Simulation summary

When Zr2Au (space group I4/mmm) is calculated with rev-vdW-DF2 (remark: doubtful: it includes the strain energy of another functional's geometry), the formation energy per atom is -0.5 eV atom⁻¹.
When Bi2SbAsSeTe5 (space group #6) is calculated with PBE+D3(BJ), the formation energy per atom is -0.2 eV atom⁻¹.
When WTiC2 (space group #166) is calculated with PBEsol, the formation energy per atom is -0.5 eV atom⁻¹.
We ran WC on monoclinic AlGaO3 (space group #12) and found that its formation energy per atom is -2.6 eV atom⁻¹.
When a 2D sheet of In5GaTe3Se3 is calculated with PBEsol, the formation energy per atom is -0.4 eV atom⁻¹.
We ran AM05 on PtNiSi2 (space group Pm) (remark: doubtful: it includes the strain energy of another functional's geometry) and found that its formation energy per atom is -0.7 eV atom⁻¹.
When a 2D sheet of Al3In2GaSe6 is calculated with PBE, the formation energy per atom is -0.6 eV atom⁻¹.
We ran SCAN on SiSbAsO7 (space group #173) (remark: doubtful: it includes the strain energy of another functional's geometry) and found that its formation energy per atom is -1.7 eV atom⁻¹.
We ran MACE-MPA-0 (machine-learned potential) on BaEu3O4 (space group Pm-3m) and found that its formation energy per atom is -2.8 eV atom⁻¹.
We ran PBE on PtPdGe2 (space group #11) (remark: doubtful: it includes the strain energy of another functional's geometry) and found that its formation energy per atom is -0.4 eV atom⁻¹.
When Si7Ge (space group R3) is calculated with LDA, the formation energy per atom is 0.1 eV atom⁻¹.
We ran PBE on Hg2ZnTeS2 (space group #44) and found that its formation energy per atom is -0.3 eV atom⁻¹.
When Ag4Mg2Ge2Te5S3 (space group #1) is calculated with PBEsol, the formation energy per atom is -0.3 eV atom⁻¹.
When a 2D sheet of TaSnS3Se (space group #6) (layer count 1) is calculated with PBE+D3(BJ), the formation energy per atom is -0.6 eV atom⁻¹.
When In4AsSb3 (space group #215) is calculated with PBEsol, the formation energy per atom is -0.1 eV atom⁻¹.
When ZrCuInBi (space group #129) is calculated with MACE-MPA-0 (machine-learned potential), the formation energy per atom is -0.1 eV atom⁻¹.
When TaNb5C2N4 (space group #8) is calculated with PET-OMat-S (machine-learned potential), the formation energy per atom is -0.8 eV atom⁻¹.
We ran MACE-MPA-0 (machine-learned potential) on Pt2Ga3 (space group #164) and found that its formation energy per atom is -0.6 eV atom⁻¹.
When ScIn5Y2N8 (space group #6) is calculated with optB88-vdW (remark: doubtful: it includes the strain energy of another functional's geometry), the formation energy per atom is -0.8 eV atom⁻¹.
We ran LDA on ZrPI (space group P3m1) and found that its formation energy per atom is -1.0 eV atom⁻¹.
We ran LDA on a 2D sheet of ZrTiSeS5 (space group #6) (layer count 1) (remark: doubtful: it includes the strain energy of another functional's geometry) and found that its formation energy per atom is -1.3 eV atom⁻¹.
When CaCu5-type lanthanum pentanickel is calculated with optB88-vdW, the formation energy per atom is -0.3 eV atom⁻¹. In the lab, it shows a formation enthalpy of -159 kJ/mol, or -0.275 eV/atom (298 K, aluminium solution calorimetry).
We ran r2SCAN+D3(BJ) on YZrCl2 (space group #160) and found that its formation energy per atom is -1.6 eV atom⁻¹.
We ran PBE on Ba2ZrTiO6 (space group #225) and found that its formation energy per atom is -3.2 eV atom⁻¹.